formula  symmetry  case  method  remark  surface energy [J/m2]
(010) MoW3Nb surface  Fmm2, #42  9.0 Å film  HSE06  doubtful: it includes the strain energy of another functional's geometry  3.41
(11-20) VNb3N4 surface  P3m1, #156  6.2 Å film  HSE12+SOC  doubtful: it includes the strain energy of another functional's geometry  1.21
(11-20) BiCaBa2O6 surface  R-3, #148  9.2 Å film  r2SCAN+D3(BJ)  -  1.10
(10-11) NiHfSi surface  R-3m, #166  3.5 Å film  PBEsol  -  2.00
(110) AlGa4La surface  Cmcm, #63  4.3 Å film  PBEsol  -  0.89
(10-11) AlGa2Ca4 surface  R-3m, #166  4.4 Å film  LDA  doubtful: it includes the strain energy of another functional's geometry  0.81
(010) Cd3SeTe2 surface  Cc, #9  20.2 Å film  SOGGA  doubtful: it includes the strain energy of another functional's geometry  0.30
Au2Cu  Pnma  (010) surface, 4.0 Å film  MACE-MPA-0 (machine-learned potential)  -  0.93
(311) barium hexaboride surface  Pm-3m, #221  5.1 Å film  PBEsol  -  2.27
(100) AlRu2P surface  Cmcm, #63  7.7 Å film  r2SCAN+rVV10  -  2.42
(100) FeHfP surface  Pnma, #62  15.5 Å film  HSE06  doubtful: it includes the strain energy of another functional's geometry  2.42
(100) Ta2HfGe2 surface  P4/mbm, #127  10.4 Å film  vdW-DF3-opt2  doubtful: it includes the strain energy of another functional's geometry  2.48
KAsF6  C2/m  (001) surface, 16.8 Å film  PBEsol  -  0.04
(10-10) InTi5 surface  P-62m, #189  13.1 Å film  MACE-MPA-0 (machine-learned potential)  -  1.89
Ir2Pt  P-3m1  (0001) surface, 6.7 Å film  rev-vdW-DF2  doubtful: it includes the strain energy of another functional's geometry  2.96
(11-20) silver indium selenide surface  P3m1, #156  8.6 Å film  r2SCAN  -  0.17